Calculated properties

Formula, Space group, System, Theory, G0W0(HSE06) quasiparticle gap including SOC [eV], "Splitting between majority- and minority-spin CBMs (HSE06-based G0W0, SOC included) [eV]", "Energy of the lowest unoccupied d state above the CBM (G0W0 on HSE06, with SOC) [eV]"
trigonal AgNiF₃, P-31m, start: HSE06, spin-polarised G₀W₀@HSE06 (with PBE+U's spin-orbit coupling added), 5.38, 0.00, 2.19